GGA-PBEsol run on HIrSSe (R3m, #160) finished: bulk modulus B_0 = 54 GPa